Simulation summary

Calculations on RhPdP (rhodium palladium phosphide) (Pnma, no. 62) with DFT (r2SCAN) yield a real relative permittivity (n² − k²) at 633 nm of 3.2 and an imaginary part of the dielectric function at 633 nm of 20. With r2SCAN+rVV10, we obtain for intermetallic RhBi2 (P-1, no. 2) a real relative permittivity (n² − k²) at 633 nm of 3.5 and an imaginary part of the dielectric function at 633 nm of 22. With DFT (r2SCAN), we obtain for intermetallic Co2Ga (I4/mmm, no. 139) a real relative permittivity (n² − k²) at 633 nm of -6.3 and an imaginary part of the dielectric function at 633 nm of 15. Calculations on Ti3ON (R3c, no. 161) with DFT (r2SCAN) yield a real relative permittivity (n² − k²) at 633 nm of 3.9 and an imaginary part of the dielectric function at 633 nm of 17. With DFT (r2SCAN), we obtain for Y5Si2As2 (Cmce, no. 64) a real relative permittivity (n² − k²) at 633 nm of 7.1 and an imaginary part of the dielectric function at 633 nm of 14. Calculations on intermetallic ZrTiNb4 (P2/m, no. 10) with DFT (r2SCAN) yield a real relative permittivity (n² − k²) at 633 nm of -9.9 and an imaginary part of the dielectric function at 633 nm of 20. Calculations on YGa2Ge2 (yttrium gallium germanide) (P-3m1, no. 164) with DFT (r2SCAN) yield a real relative permittivity (n² − k²) at 633 nm of 3.0 and an imaginary part of the dielectric function at 633 nm of 23. Calculations on NbFeP (niobium iron phosphide) (Pnma, no. 62) with DFT (r2SCAN) yield a real relative permittivity (n² − k²) at 633 nm of 6.9 and an imaginary part of the dielectric function at 633 nm of 31. Calculations on intermetallic ScPd14Cu (P4/mmm, no. 123) with DFT (r2SCAN) yield a real relative permittivity (n² − k²) at 633 nm of -14 and an imaginary part of the dielectric function at 633 nm of 19. With DFT (r2SCAN), we obtain for Ag6AlF8 (silver aluminum fluoride) (P-3m1, no. 164) a real relative permittivity (n² − k²) at 633 nm of 2.1 and an imaginary part of the dielectric function at 633 nm of 0.39. With DFT (r2SCAN), we obtain for intermetallic ScZrFeNi (F-43m, no. 216) a real relative permittivity (n² − k²) at 633 nm of -0.35 and an imaginary part of the dielectric function at 633 nm of 19. With DFT (r2SCAN), we obtain for Er2AlSi2 (erbium aluminum silicide) (Immm, no. 71) a real relative permittivity (n² − k²) at 633 nm of 5.8 and an imaginary part of the dielectric function at 633 nm of 20.